Calculated properties

- Zn2CdGa2GeO8 (space group Cm, #8): PBE+D3(BJ) (remark: doubtful: it includes the strain energy of another functional's geometry) energy of mixing from Cd3Ga2GeO8 and Zn3Ga2GeO8 in the Cm structure 19.42 meV/atom
- ZnCd2Ga2GeO8 (space group Cm, #8): PBE+D3(BJ) (remark: doubtful: it includes the strain energy of another functional's geometry) energy of mixing from Cd3Ga2GeO8 and Zn3Ga2GeO8 in the Cm structure -13.94 meV/atom